Q: What does DFT-r2SCAN give for monoclinic Co₄CuPt₄ (C2/m, #12)?
A: The shear modulus of elasticity is 80 GPa and the E-modulus is 213 GPa.

Task: estimate the r2SCANh result for orthorhombic Ba₆O₂₄Sn₈SrZn (Amm2, #38).
Answer: magnetization M 0.00 μB/atom

Task: estimate the r2SCAN+rVV10 result for monoclinic BiO₄Y (100) (P2₁/c, #14) (remark: about 1.6 eV more on a face of like energy; a learned potential puts a cut that couldn't be used 0.29 J/m² lower).
Answer: semilocal EA 4.16 eV and ionisation potential from a semi-local functional 5.82 eV

Task: estimate the DFT-r2SCAN result for the (0001) facet of rhombohedral Ta₂C (ditantalum carbide) (R3̄m, #166).
Answer: surface energy γ 2.84 J/m^2

Task: estimate the r2SCAN, of the electrons alone, at long wavelengths result for triclinic Bi₂O₁₂PbSi₃Sr₂ (P1̄, #2).
Answer: linear birefringence 0.054 and refractive index 1.920

Task: estimate the DFT-r2SCAN result for trigonal As₂Cu₂Th (P3̄m1, #164).
Answer: ρ_calc 8.54 g/cm^3, formation energy with respect to competing phases 18 meV per atom and cohesion energy 4.64 eV/atom

Task: estimate the DFT-r2SCAN result for YTa4C5 (I4/m).
Answer: magnetization M 0.00 μB/atom

Task: estimate the DFT-r2SCAN result for Ru5ZnAl7 (P4/nmm).
Answer: calculated band gap 0.00 eV

Q: What does DFT-r2SCAN give for V5ReSi2 (P-4m2)?
A: The magnetization M is 0.00 μB/atom.

Task: estimate the DFT-r2SCAN result for a neutral vacant O site (Va_{O}) in orthorhombic AsIn₂O₈V (Pmmn, #59).
Answer: vacancy-induced change in total magnetic moment 0.00 μ_B

Task: estimate the DFT-r2SCAN result for monoclinic As₅Sc₆Te (C2/m, #12).
Answer: volume per atom 21.3 Å^3/atom

Q: What does r2SCANh give for triclinic InLi₆N₃ (P1̄, #2)?
A: The formation enthalpy is -0.34 eV/atom.

Q: What does DFT-r2SCAN give for cubic MgMo₂O₇ (magnesium dimolybdate) (Pa3̄, #205)?
A: The ρ_calc is 3.05 g/cm^3, the formation energy with respect to competing phases is 18 meV per atom and the cohesion energy is 5.59 eV/atom.

Q: What does DFT-r2SCAN give for Zr3Ti3Pd16Al7 (P4/mmm)?
A: The formation enthalpy is -0.80 eV/atom.

Q: What does RPA, on RPBE's structures give for the (112) surface of Pd2CuGa (I4/mmm) (sites: 1)?
A: The hydrogen adsorption energy in the random phase approximation is -0.34 eV.

Q: What does DFT-r2SCAN give for tetragonal I₇In₂K₂RbTl₂ (I4/mmm, #139)?
A: The ρ_calc is 4.50 g/cm^3, the formation energy with respect to competing phases is 14 meV per atom and the cohesion energy is 2.54 eV/atom.

Q: What does r2SCAN+U ΔSCF, scaled to measurement give for Na2Ba3Ca5B6N12 (P2/m)?
A: The estimated lowest 4f→5d absorption energy of Ce³⁺ is 2.41 eV.

Task: estimate the r2SCAN+rVV10 result for orthorhombic Lu₂S₄Sr (Cmcm, #63).
Answer: volume per atom 23.2 Å^3/atom

Task: estimate the r2SCAN+U result for orthorhombic AlCaMnO₄ (Pnma, #62).
Answer: shear modulus of elasticity 94 GPa and E-modulus 239 GPa

Q: What does DFT-r2SCAN give for Li6O2Te (Pnma)?
A: The formation enthalpy is -1.70 eV/atom.

Q: What does DFT-r2SCAN give for monoclinic C₅Sc₄TaTi (Cm, #8)?
A: The average surface energy of the equilibrium crystal shape is 1.59 J/m^2, the relative area of the most exposed facet family in the Wulff construction is 61 %, the equilibrium crystal shape (ECS) flatness is 1.06, the elongation of the equilibrium morphology is 1.07, the sphericity Ψ of the equilibrium particle shape is 0.84 and the energy of formation of a 5 nm nanocrystal is -0.574 eV/atom.

Q: What does r2SCAN+rVV10 give for rhombohedral Li₂Pb₂Se₂Te (R3̄m, #166)?
A: The volume per atom is 26.0 Å^3/atom.

Q: What does DFT-HSE06 give for monoclinic Cu₂I₆Th (C2/m, #12)?
A: The calculated direct band gap is 3.22 eV and the calculated energy gap including spin-orbit interaction is 2.97 eV.

Task: estimate the DFT-HSE06 result for monoclinic MgO₈RuS₂ (C2/m, #12).
Answer: calculated direct band gap 3.49 eV, calculated energy gap including spin-orbit interaction 3.45 eV, ρ_calc 3.92 g/cm^3 and formation energy with respect to competing phases 50 meV per atom